{"formula": "Cd₅S₂Se₃", "sg": "R3̄m", "xc": "DFT-HSE06", "volume [Å³ per atom]": 21.9}
{"formula": "Sr₂HfZrO₆", "sg": "I4/m", "xc": "DFT-r2SCAN", "remark": "doubtful: the cell and its end members may not have kept one structure", "energy of mixing from SrHfO3 and SrZrO3 in the I4/mcm structure [meV/atom]": 0.030}
{"formula": "Pb₃Zn₂SeSTe₃", "sg": "Cm", "xc": "rev-vdW-DF2", "volume [Å³ per atom]": 32.3}
{"formula": "Y3ZnAl3Si2", "sg": "P-62m", "xc": "DFT-HSE06", "lowest optical phonon at the zone centre (negative if imaginary) [cm⁻¹]": 119.2}
{"formula": "AlB₂P₃", "sg": "P3m1", "case": "-0.75% uniaxial strain along [0001]", "xc": "DFT-r2SCAN", "energy relative to the unstrained cell [meV/atom]": 0.871, "uniaxial stress, positive in tension [GPa]": -2.470}
{"formula": "In4PAs3", "sg": "C2/m", "xc": "DFT-PBEsol", "volume [Å³ per atom]": 22.0}
{"formula": "Cs4Ca2Te3S", "sg": "Cm", "xc": "DFT-HSE06", "mean distance from Te to its 2 nearest neighbours [Å]": 3.067, "mean distance from S to its 2 nearest neighbours [Å]": 2.697}
{"formula": "CsBa₂O₆At", "sg": "R3̄", "case": "on the lattice of RbBa2O6At", "xc": "DFT-PBEsol", "remark": "without LO-TO splitting", "highest zone-center phonon [cm⁻¹]": 649}
{"formula": "Zn₃WN₄", "sg": "I4̄2m", "xc": "PET-OMat-S (machine-learned potential)", "formation energy [eV per atom]": -0.31}
{"formula": "CaAu₂SiSTe₃", "sg": "Cm", "xc": "DFT-PBEsol", "remark": "without LO-TO splitting", "highest zone-center phonon [cm⁻¹]": 466}
{"formula": "TiNbCoSi₂", "sg": "I4̄m2", "case": "at 2.5 GPa", "xc": "TM", "magnetic moment [μB per atom]": 0.40}
{"formula": "LiScNiSi", "sg": "F4̄3m", "case": "+2.4% biaxial strain in the (001) plane", "xc": "Hartree-Fock", "volume [Å³ per atom]": 14.6}
{"formula": "KZrPO5", "sg": "C2/c", "xc": "DFT-PBEsol", "volume [Å³ per atom]": 13.7}
{"formula": "AuGeAs", "sg": "R3m", "xc": "DFT-r2SCAN", "computed smallest direct gap [eV]": 1.470}
{"formula": "LiAlSe₂", "sg": "P4̄m2", "xc": "DFT-PBEsol", "remark": "without LO-TO splitting", "highest zone-center phonon [cm⁻¹]": 427}
{"formula": "Zn₆Te₅O", "sg": "P31m", "xc": "DFT-r2SCAN", "hole mass (harmonic mean over directions) [m_e]": 0.250, "highest zone-centre vibration of the computed cell [cm⁻¹]": 416.4, "energy of mixing from ZnO and ZnTe in the P63mc structure [meV/atom]": 94.77}